Computed values

With PBEsol+DMFT, we obtain for La2TiZnAs2O2 (P-4m2) a largest screened d-shell local moment in the paramagnetic phase of 0.477 μB, a maximum equal-time d-shell moment of 1.696 μB and a mass enhancement factor of 1.339.

Calculations on Pd6SbTe2 (I4mm) (-1% biaxial strain in the (001) plane) with PBEsol+DMFT yield a largest screened d-shell local moment in the paramagnetic phase of 0.033 μB, a maximum equal-time d-shell moment of 0.719 μB and a mass enhancement factor of 1.040.

Calculations on the manganese cobalt germanide Mn3Co4Ge (Cmmm) with PBEsol+DMFT yield a largest screened d-shell local moment in the paramagnetic phase of 3.398 μB and a maximum equal-time d-shell moment of 3.587 μB.

Calculations on RbCoO6Cl (P312) with PBEsol+DMFT yield a largest screened d-shell local moment in the paramagnetic phase of 0.929 μB and a maximum equal-time d-shell moment of 1.533 μB.

Calculations on ZnMnO2F2 (Cmmm) with PBEsol+DMFT yield a largest screened d-shell local moment in the paramagnetic phase of 2.890 μB and a maximum equal-time d-shell moment of 3.034 μB.

With PBEsol+DMFT, we obtain for D022 Ni3Al a largest screened d-shell local moment in the paramagnetic phase of 0.206 μB, a maximum equal-time d-shell moment of 1.012 μB and a mass enhancement factor of 1.648.

With PBEsol+DMFT, we obtain for LuCo2In intermetallic (Pmma) a largest screened d-shell local moment in the paramagnetic phase of 0.910 μB, a maximum equal-time d-shell moment of 1.620 μB and a mass enhancement factor of 2.422.

With PBEsol+DMFT, we obtain for CaRuPb2O6 (R-3) (+4.5% uniaxial strain along [1-100], other dimensions held) a largest screened d-shell local moment in the paramagnetic phase of 1.335 μB and a maximum equal-time d-shell moment of 2.076 μB.

Calculations on the iron zinc gallium nitride Fe4ZnGaN2 (P-6m2) with PBEsol+DMFT yield a largest screened d-shell local moment in the paramagnetic phase of 1.282 μB, a maximum equal-time d-shell moment of 2.146 μB and a mass enhancement factor of 2.523.

Calculations on Au2RuBr6 (R-3) with PBEsol+DMFT yield a largest screened d-shell local moment in the paramagnetic phase of 0.164 μB, a maximum equal-time d-shell moment of 1.263 μB and a mass enhancement factor of 1.036.

Calculations on Fe2Ru9Cu intermetallic (P4/mmm) with PBEsol+DMFT yield a largest screened d-shell local moment in the paramagnetic phase of 0.655 μB, a maximum equal-time d-shell moment of 1.993 μB and a mass enhancement factor of 1.401.

With PBEsol+DMFT, we obtain for the hafnium nickel sulfide HfNi4S4 (I-42m) a largest screened d-shell local moment in the paramagnetic phase of 0.505 μB, a maximum equal-time d-shell moment of 1.055 μB and a mass enhancement factor of 2.826.

With PBEsol+DMFT, we obtain for the zirconium nickel gallium antimonide Zr2Ni4GaSb (P-3m1) (uniaxial [1-100] strain of -2%) a largest screened d-shell local moment in the paramagnetic phase of 0.059 μB, a maximum equal-time d-shell moment of 1.029 μB and a mass enhancement factor of 1.182.

With PBEsol+DMFT, we obtain for TiZnIn2 (P4/mmm) a largest screened d-shell local moment in the paramagnetic phase of 0.160 μB, a maximum equal-time d-shell moment of 1.704 μB and a mass enhancement factor of 1.187.

Calculations on the barium tantalum cobalt oxide BaTaCoO6 (P312) with PBEsol+DMFT yield a largest screened d-shell local moment in the paramagnetic phase of 1.898 μB and a maximum equal-time d-shell moment of 2.276 μB.

With PBEsol+DMFT, we obtain for Sc4IrNi2Zn intermetallic (R-3m) (uniaxial [1-100] strain of -0.5%) a largest screened d-shell local moment in the paramagnetic phase of 0.090 μB, a maximum equal-time d-shell moment of 1.016 μB and a mass enhancement factor of 1.144.

Calculations on Mn3IrRhS8 (Cm) (at 4 GPa) with PBEsol+DMFT yield a largest screened d-shell local moment in the paramagnetic phase of 4.130 μB and a maximum equal-time d-shell moment of 4.217 μB.

Calculations on CoAsS (Pmn21) with PBEsol+DMFT yield a largest screened d-shell local moment in the paramagnetic phase of 0.000 μB and a maximum equal-time d-shell moment of 1.322 μB.

Calculations on NiCo2Cu2Al intermetallic (Imm2) with PBEsol+DMFT yield a largest screened d-shell local moment in the paramagnetic phase of 0.985 μB, a maximum equal-time d-shell moment of 1.614 μB and a mass enhancement factor of 2.548.

With PBEsol+DMFT, we obtain for CoRh6Ni (I4/mmm) a largest screened d-shell local moment in the paramagnetic phase of 0.911 μB, a maximum equal-time d-shell moment of 1.714 μB and a mass enhancement factor of 1.546.

With PBEsol+DMFT, we obtain for Nb6Fe7 intermetallic (R-3m) (cell parameters taken from Nb6V7) a largest screened d-shell local moment in the paramagnetic phase of 1.253 μB, a maximum equal-time d-shell moment of 2.188 μB and a mass enhancement factor of 2.379.

Calculations on the niobium tungsten oxide NbWO4 (Cmmm) with PBEsol+DMFT yield a largest screened d-shell local moment in the paramagnetic phase of 0.142 μB, a maximum equal-time d-shell moment of 1.464 μB and a mass enhancement factor of 1.068.

With PBEsol+DMFT, we obtain for Rb2PdBrCl2I (Amm2) a largest screened d-shell local moment in the paramagnetic phase of 0.003 μB and a maximum equal-time d-shell moment of 0.798 μB.

With PBEsol+DMFT, we obtain for the mercury tungsten molybdenum nitride Hg2WMoN4 (P-6m2) a largest screened d-shell local moment in the paramagnetic phase of 0.061 μB, a maximum equal-time d-shell moment of 1.672 μB and a mass enhancement factor of 1.029.

With PBEsol+DMFT, we obtain for the scandium cobalt gallium germanide Sc3CoGa3Ge2 (P-62m) a largest screened d-shell local moment in the paramagnetic phase of 0.082 μB, a maximum equal-time d-shell moment of 1.391 μB and a mass enhancement factor of 1.065.

Calculations on body-centered cubic Pd with PBEsol+DMFT yield a largest screened d-shell local moment in the paramagnetic phase of 0.089 μB, a maximum equal-time d-shell moment of 0.727 μB and a mass enhancement factor of 1.209.

With PBEsol+DMFT, we obtain for Mn4C3O (Cmmm) a largest screened d-shell local moment in the paramagnetic phase of 2.888 μB and a maximum equal-time d-shell moment of 3.219 μB.

With PBEsol+DMFT, we obtain for Mn3CoIn4 intermetallic (P4/mmm) a largest screened d-shell local moment in the paramagnetic phase of 3.558 μB and a maximum equal-time d-shell moment of 3.692 μB.

With PBEsol+DMFT, we obtain for the iron germanide Fe13Ge3 (Pm-3m) (uniaxial [110] strain of -0.75%) a largest screened d-shell local moment in the paramagnetic phase of 2.411 μB and a maximum equal-time d-shell moment of 2.644 μB.

With PBEsol+DMFT, we obtain for Mo3Co4Sn2 (P-3m1) (+3.38% shear strain between [1-100] and [0001]) a largest screened d-shell local moment in the paramagnetic phase of 0.873 μB, a maximum equal-time d-shell moment of 1.827 μB and a mass enhancement factor of 2.069.

Calculations on the strontium manganese rhodium arsenide SrMnRhAs2 (F222) with PBEsol+DMFT yield a largest screened d-shell local moment in the paramagnetic phase of 2.165 μB and a maximum equal-time d-shell moment of 2.802 μB.

Calculations on YCrCo6 intermetallic (P4/mmm) with PBEsol+DMFT yield a largest screened d-shell local moment in the paramagnetic phase of 0.452 μB, a maximum equal-time d-shell moment of 2.058 μB and a mass enhancement factor of 1.726.